Computed values

Crystal  Symmetry  Functional  Result
Nb4SiSb2  I4/mcm  r2SCAN  Vzz(Nb) 4.05 ×10²¹ V/m²; quadrupole asymmetry parameter for niobium 0.80; Nb quadrupolar coupling constant CQ (absolute value) 31.3 MHz; max. NQR freq. (Nb) 4.94 MHz; Vzz(Si) 3.35 ×10²¹ V/m²; quadrupole asymmetry parameter for silicon 0.00
K2Hf(PO4)2  P-3  r2SCAN  Vzz(K) -2.06 ×10²¹ V/m²; quadrupole asymmetry parameter for potassium 0.00; K quadrupolar coupling constant CQ (absolute value) 3.01 MHz; max. NQR freq. (K) 1.50 MHz; Vzz(Hf) -0.52 ×10²¹ V/m²; quadrupole asymmetry parameter for hafnium 0.00
Ag6Au2Ga  C2/m  r2SCAN  DOS at EF with SOC 0.27 per eV per atom
Na3MnNp2Te6  C2/m  r2SCAN+rVV10  intraband plasma frequency 1.06 eV; root mean square (RMS) electron velocity on the Fermi surface 2.48 ×10⁵ m/s; figure of merit ρ0λ 123 ×10⁻¹⁶ Ω m²; plasma frequency along the direction where it is lowest 0.33 eV; highest plasma frequency ωp in any direction 1.33 eV; product of resistivity and electron mean free path along the most favourable axis 77.2 ×10⁻¹⁶ Ω m²